First-principles data

We ran r2SCAN+rVV10 on 1T-CrS2 and found that its V/N is 17.2 Å3/atom.

We ran r2SCAN+rVV10 on NaCaHO (Pm) and found that its V/N is 13.6 Å3/atom.

When Nb4O7 (P-1) is calculated with DFT-r2SCAN, the V/N is 14.5 Å3/atom.

When LiMg7V15AsO32 (Cm) is calculated with DFT-HSE06, the V/N is 10.6 Å3/atom.